wurtzite AlN (P63mc), Ge on Al's site next to Sc on Al's site, charge 0, spin 1/2, about C1 symmetry, nucleus: Al with 4 N at 1.88 to 1.89 Å, 3.17 Å from the atom with the most spin by PBEsol on HSE06 geometries (remark: this charge is never the stable one) → quadrupole coupling constant CQ(²⁷Al) 1.65 MHz, N↑ − N↓ in the atom's Voronoi cell 0.015 electrons
θ-Al₂O₃ (C2/m), complex of a vacancy on the aluminum sublattice and hydrogen in an interstitial position, charge 0, spin 1, on the Al site with 4 O at a mean 1.77 Å, about C1 symmetry, nucleus: Al with 6 O at 1.81 to 1.97 Å, part of the defect, 3.53 Å from the atom with the most spin by hybrid DFT (HSE06) → quadrupole coupling constant CQ(²⁷Al) 5.67 MHz, quadrupolar asymmetry parameter ηQ 0.61, N↑ − N↓ in the atom's Voronoi cell -0.009 electrons, atomic s spin population ρs (PAW sphere) -0.003 electrons, integrated p spin density inside the atomic PAW sphere -0.004 electrons, integrated d spin density inside the atomic PAW sphere -0.002 electrons